DFT results

PBE0-D3(BJ)//ωB97X-D3(BJ) run on gaseous SiH3Cl, name: chlorosilane finished: IP_vert = 11.42 eV, IE_ad = 11.04 eV
ωB97M-V//ωB97X-D3(BJ) run on gaseous AlCl2(SMe), name: dichloro(methanethiolato)aluminium (remark: not checked against measurements) finished: IP_vert = 9.76 eV, IE_ad = 9.32 eV, adiabatic electron affinity E_ea = 0.96 eV, anion vertical detachment energy = 2.10 eV
r2SCAN-D4//ωB97X-D3(BJ) run on gaseous SnF2(NH2), name: amidodifluorotin (remark: not checked against measurements) finished: IP_vert = 9.54 eV, vertical electron affinity (VEA) = 2.38 eV, adiabatic electron affinity E_ea = 3.03 eV, anion vertical detachment energy = 3.52 eV
B2GP-PLYP-D3(BJ)//ωB97X-D3(BJ) run on gaseous V(SiH3)Cl3, name: trichloro(silyl)vanadium (remark: not checked against measurements; spin-contaminated) finished: IP_vert = 8.31 eV, adiabatic ionisation potential (AIP) for forming the rearranged cation = 7.41 eV, vertical electron affinity (VEA) = 3.01 eV, adiabatic electron affinity E_ea = 3.63 eV, anion vertical detachment energy = 4.20 eV
PBE0-D3(BJ)//ωB97X-D3(BJ) run on gaseous GaF(OH), name: fluoro(hydroxo)gallium (remark: not checked against measurements) finished: IP_vert = 9.63 eV, IE_ad = 8.52 eV, vertical electron affinity (VEA) = 1.90 eV, adiabatic electron affinity E_ea = 2.38 eV, anion vertical detachment energy = 2.84 eV
B2GP-PLYP-D3(BJ)//ωB97X-D3(BJ) run on gaseous Ru(EtCp), name: (ethylcyclopentadienyl)ruthenium finished: IP_vert = 5.43 eV
B2GP-PLYP-D3(BJ)//ωB97X-D3(BJ) run on gaseous Nb(NMe2)2, name: bis(dimethylamido)niobium (remark: not checked against measurements) finished: IP_vert = 5.83 eV, IE_ad = 5.49 eV
PBE0-D3(BJ)//ωB97X-D3(BJ) run on gaseous VCl2, name: vanadium dichloride (remark: not checked against measurements) finished: IP_vert = 9.31 eV, IE_ad = 9.04 eV, vertical electron affinity (VEA) = 1.45 eV, adiabatic electron affinity E_ea = 1.62 eV, anion vertical detachment energy = 1.89 eV
ωB97M-V//ωB97X-D3(BJ) run on gaseous Ir(Me-amd), name: (N,N'-dimethylacetamidinato)iridium (remark: not checked against measurements) finished: IP_vert = 6.08 eV, IE_ad = 6.01 eV, vertical electron affinity (VEA) = 0.12 eV, EA (adiabatic, to the rearranged anion) = 0.84 eV, E(neutral) − E(anion) at the rearranged anion geometry = 1.34 eV
r2SCAN-D4//ωB97X-D3(BJ) run on gaseous GaCl(NH2)2, name: diamidochlorogallium (remark: this method's mean absolute error is over its lab check's limit) finished: IP_vert = 9.09 eV
CCSD(T)//ωB97X-D3(BJ) run on gaseous AgF2, name: silver difluoride finished: IP_vert = 12.79 eV
r2SCAN-D4//ωB97X-D3(BJ) run on gaseous Se(OEt), name: ethoxoselenium (remark: not checked against measurements) finished: IP_vert = 8.63 eV, IE_ad = 8.44 eV, vertical electron affinity (VEA) = 1.49 eV, adiabatic electron affinity E_ea = 1.76 eV, anion vertical detachment energy = 1.86 eV
r2SCAN-D4//ωB97X-D3(BJ) run on gaseous TiEt, name: ethyltitanium (remark: not checked against measurements) finished: IP_vert = 6.48 eV, adiabatic ionisation potential (AIP) for forming the rearranged cation = 6.10 eV, vertical electron affinity (VEA) = 0.51 eV, adiabatic electron affinity E_ea = 0.53 eV, anion vertical detachment energy = 0.55 eV
PBE0-D3(BJ)//ωB97X-D3(BJ) run on gaseous Ta(tBu)F4, name: (tert-butyl)tetrafluorotantalum (remark: not checked against measurements) finished: IP_vert = 10.04 eV, IE_ad = 8.57 eV, vertical electron affinity (VEA) = 0.37 eV, adiabatic electron affinity E_ea = 0.93 eV, anion vertical detachment energy = 1.87 eV
CCSD(T)//ωB97X-D3(BJ) run on gaseous Rh(allyl), name: (allyl)rhodium (remark: not checked against measurements) finished: IP_vert = 7.11 eV, IE_ad = 7.04 eV, vertical electron affinity (VEA) = 0.29 eV
CCSD(T)//ωB97X-D3(BJ) run on gaseous WO2Me, name: methyldioxotungsten (remark: not checked against measurements) finished: IP_vert = 8.98 eV, IE_ad = 8.51 eV, vertical electron affinity (VEA) = 1.74 eV, adiabatic electron affinity E_ea = 2.00 eV, anion vertical detachment energy = 2.20 eV
PBE0-D3(BJ)//ωB97X-D3(BJ) run on gaseous Ge(NH2)4, name: tetraaminogermane (remark: not checked against measurements) finished: IP_vert = 8.78 eV, IE_ad = 8.32 eV
ωB97M-V//ωB97X-D3(BJ) run on gaseous RhMe(CO)2, name: dicarbonyl(methyl)rhodium (remark: not checked against measurements) finished: IP_vert = 8.35 eV, IE_ad = 7.69 eV, vertical electron affinity (VEA) = 0.83 eV, adiabatic electron affinity E_ea = 1.22 eV, anion vertical detachment energy = 1.68 eV
B2GP-PLYP-D3(BJ)//ωB97X-D3(BJ) run on gaseous BH(NH2), name: amidohydridoboron (remark: not checked against measurements) finished: IP_vert = 8.05 eV, IE_ad = 6.88 eV
CCSD(T)//ωB97X-D3(BJ) run on gaseous ZrCl(NMe2), name: chloro(dimethylamido)zirconium (remark: not checked against measurements; a ground state's spin is unsure) finished: IP_vert = 6.46 eV, IE_ad = 6.15 eV, vertical electron affinity (VEA) = 0.90 eV, adiabatic electron affinity E_ea = 1.00 eV
PBE0-D3(BJ)//ωB97X-D3(BJ) run on gaseous Cu(vtms), name: (vinyltrimethylsilane)copper (remark: not checked against measurements) finished: IP_vert = 5.95 eV, adiabatic ionisation potential (AIP) for forming the rearranged cation = 5.41 eV, vertical electron affinity (VEA) = 0.33 eV, EA (adiabatic, anion made up of loosely associated fragments) = 0.97 eV, vertical electron detachment energy of the weakly bound anionic fragment complex = 1.29 eV
CCSD(T)//ωB97X-D3(BJ) run on gaseous CuI, name: copper monoiodide (remark: includes a large, rough spin-orbit shift) finished: IP_vert = 8.80 eV
ωB97M-V//ωB97X-D3(BJ) run on gaseous Hf(NCO)3, name: tris(isocyanato)hafnium (remark: not checked against measurements) finished: IP_vert = 7.62 eV, IE_ad = 7.18 eV, vertical electron affinity (VEA) = 1.36 eV, adiabatic electron affinity E_ea = 1.44 eV, anion vertical detachment energy = 1.63 eV
ωB97M-V//ωB97X-D3(BJ) run on gaseous SiMe3(iBu), name: isobutyltrimethylsilane (remark: not checked against measurements) finished: IP_vert = 9.77 eV, IE_ad = 8.73 eV
r2SCAN-D4//ωB97X-D3(BJ) run on gaseous NiOF, name: fluorooxonickel (remark: not checked against measurements; the double hybrid and the other functionals disagree) finished: IP_vert = 11.76 eV
ωB97M-V//ωB97X-D3(BJ) run on gaseous SnMe3(CH2SiMe3), name: trimethyl(trimethylsilylmethyl)tin (remark: not checked against measurements) finished: IP_vert = 9.09 eV, IE_ad = 8.28 eV
ωB97M-V//ωB97X-D3(BJ) run on gaseous Ti(allyl)Cl3, name: (allyl)trichlorotitanium (remark: not checked against measurements) finished: IP_vert = 9.24 eV, adiabatic ionisation potential (AIP) for forming the rearranged cation = 8.49 eV, vertical electron affinity (VEA) = 2.16 eV, adiabatic electron affinity E_ea = 2.64 eV, anion vertical detachment energy = 2.98 eV
r2SCAN-D4//ωB97X-D3(BJ) run on gaseous MoO2FCl, name: chlorofluorodioxomolybdenum (remark: not checked against measurements) finished: IP_vert = 11.87 eV, IE_ad = 11.59 eV, vertical electron affinity (VEA) = 1.25 eV, adiabatic electron affinity E_ea = 2.13 eV, anion vertical detachment energy = 2.65 eV
B2GP-PLYP-D3(BJ)//ωB97X-D3(BJ) run on gaseous ReO2(OH), name: hydroxodioxorhenium (remark: not checked against measurements; spin-contaminated) finished: IP_vert = 9.91 eV
B2GP-PLYP-D3(BJ)//ωB97X-D3(BJ) run on gaseous InMeCl2, name: dichloro(methyl)indium (remark: not checked against measurements) finished: IP_vert = 10.70 eV, IE_ad = 9.86 eV, vertical electron affinity (VEA) = 0.27 eV, adiabatic electron affinity E_ea = 1.59 eV, anion vertical detachment energy = 2.60 eV
B2GP-PLYP-D3(BJ)//ωB97X-D3(BJ) run on gaseous LaCl2(NHMe), name: dichloro(methylamido)lanthanum (remark: not checked against measurements) finished: IP_vert = 8.91 eV, IE_ad = 8.00 eV, vertical electron affinity (VEA) = 0.85 eV, adiabatic electron affinity E_ea = 0.93 eV, anion vertical detachment energy = 1.06 eV
PBE0-D3(BJ)//ωB97X-D3(BJ) run on gaseous RhS, name: rhodium monosulfide (remark: not checked against measurements) finished: IP_vert = 8.28 eV, IE_ad = 8.24 eV, vertical electron affinity (VEA) = 1.65 eV, adiabatic electron affinity E_ea = 1.67 eV, anion vertical detachment energy = 1.69 eV